Calculated properties

NaCaIrH6 in P4/nmm, No. 129 by HSE06 → theoretical density 4.530 g/cm³, average distance from each atom to its closest neighbor 1.865 Å, unit-cell edge length a 5.144 Å, cell parameter along the c axis 7.241 Å